Crystal	System	Theory	Remark	Energy of the solute at its most stable segregation site minus that on a substitutional site in bulk MoSi2 [eV]
substitutional W on Mo sites at the (112)[1-10] symmetric tilt grain boundary of C11b-MoSi2	one solute per 0.82 nm² of boundary area	DFT-PBEsol	not checked against measurements	-0.04